Computed values

DFT-PBEsol run on monoclinic NiFeZr2Hf2As2 [Pm, monoclinic] finished: DOS within ~0.4 eV of EF = 0.758 states/eV per atom, formation energy referenced to the Pm phases of Zr4FeNiAs2 and Hf4FeNiAs2 = 0.140 meV per atom
DFT (LDA) run on YRuGa5 [P4/mmm], neutral He interstitial, 28-atom cell finished: DOS within ~0.4 eV of EF = 0.313 states/eV per atom
hybrid DFT (HSE06) run on monoclinic KP2BiSe6 [P21, monoclinic] finished: calculated max. energy gap near EF = 2.655 eV, calculated HOMO-LUMO energy gap ΔEHL = 2.655 eV
DFT (LDA) run on Au5InGe [P4/mmm], neutral In vacancy, 28-atom cell finished: DOS within ~0.4 eV of EF = 0.354 states/eV per atom
DFT (r2SCAN) run on Heusler GaMnCo2, Cd replacing Mn (Cd_Mn), 1 out of 8 finished: cell length a = 5.724 Å, mean dopant–neighbour distance over the 8 closest atoms = 2.516 Å, change in average atomic volume = 2.490 %
PET-OMAD-S (machine-learned potential) run on NbCu2 [I4/mmm] finished: E_f = 0.06 eV atom⁻¹
DFT (r2SCAN) run on orthorhombic Pd2Co(010) [Immm, orthorhombic], film thickness 9.2 Å finished: electron work function = 4.77 eV
WC run on full-Heusler GaCo2Fe, Cr replacing Fe (Cr_Fe), x_Cr = 25% finished: DOS within ~0.4 eV of EF = 0.599 states/eV per atom, near-EF spin polarization = 29.80 %, net spin magnetic moment per cell = 18 Bohr magnetons, maximum spin magnetic moment on a single atom = 2.719 Bohr magnetons
DFT (r2SCAN) run on Ga5Al2P5As2 [Cm], neutral P vacancy (site 4 of 5), 28-atom cell finished: mean outward NN displacement Δr around the defect = -0.165 Å, greatest distance moved by any host atom = 0.646 Å
DFT (r2SCAN) run on In3Ga5P2As6 [Cm], Bi substituting for As (site 2 of 6), 1 in 18 finished: cell length a = 7.106 Å, b lattice parameter = 4.102 Å, unit cell dimension c = 27.05 Å, mean dopant–neighbour distance over the 4 closest atoms = 2.672 Å, change in average atomic volume = 1.475 %
hybrid DFT (HSE06) run on monoclinic Al2Ga2P3As [C2, monoclinic], neutral Al vacancy (V_Al), 32-atom simulation cell, with respect to the elemental phases (remark: doubtful: it includes the strain energy of another functional's geometry) finished: energy of formation = 5.55 eV
hybrid DFT (HSE06) run on orthorhombic Pb6S5Se [Pmmm, orthorhombic], P replacing S (P_S) (site 3 of 3), 1 out of 10 finished: calculated max. energy gap near EF = 0.480 eV, calculated HOMO-LUMO energy gap ΔEHL = 0.000 eV
MVS run on tetragonal PtCo2Fe(110) [P4mm, tetragonal], film thickness 7.4 Å finished: net spin moment = 1.81 μ_B/atom
r²SCAN+D3(BJ) run on monoclinic InVO4 [C2/m], Au substituting for In (site 1 of 2), 1 in 4 finished: net spin magnetic moment per cell = 2 Bohr magnetons, maximum spin magnetic moment on a single atom = 0.909 Bohr magnetons
DFT-PBEsol run on tetragonal CoRu3Ca2B4 [P-4m2, tetragonal], Pd replacing Ru (Pd_Ru) (site 3 of 3), 1 out of 12 finished: substitution energy E_sub = -0.45 eV
r²SCAN+D3(BJ) run on monoclinic ordered HfS0.5Se1.5 [P2/m, monoclinic], As replacing S (As_S), 1 out of 4 finished: cell length a = 6.107 Å, b lattice parameter = 3.720 Å, unit cell dimension c = 12.89 Å, mean dopant–neighbour distance over the 3 closest atoms = 2.642 Å, change in average atomic volume = -0.868 %